Calculated properties

Cs2SrMnI4Br2 [I4/mmm] was studied in PBEsol (remark: doubtful), where its average electron effective mass equals 1.57 m_0.

Mg6SSe2Te3 [Pm] was studied in r2SCAN+D4, where its average electron effective mass equals 0.25 m_0.

Sr5S4Se [C2/m] was studied in r2SCAN (remark: doubtful), where its average electron effective mass equals 0.41 m_0.

KLaGe2O6 [Imm2] was studied in PBEsol, where its average electron effective mass equals 0.35 m_0.

Within r2SCAN, NaCa2TaO5 [Immm] is found to have an average electron effective mass of 1.60 m_0.

Within rVV10, V2W2O11 [R-3m] is found to have an average electron effective mass of 0.65 m_0.

Within PBEsol, Ca3HfZr2N6 [C2/m] (remark: doubtful) is found to have an average electron effective mass of 0.24 m_0.

Within AK13, MgPb4S5 [Immm] is found to have an average electron effective mass of 0.37 m_0.